Simulation summary

At the HSE06 on r²SCAN geometries level, a Zn atom (bonded to 5 O; 3.70 Å from the defect) at an O vacancy (charge +2; the missing O was bonded to 1 In and 2 Ga; nearest metals In at 2.0 Å, Ga at 2.7 Å, Ga at 3.0 Å, Ga at 3.2 Å and Ga at 3.7 Å) in reduced-density amorphous InGaZnO₄ (ρ = 4.75 g cm⁻³) (remark: such values missed their lab check; a learned potential made the glass; includes a lasting rearrangement of the glass) shows a quadrupole coupling C_Q of ⁶⁷Zn of 36.7 MHz.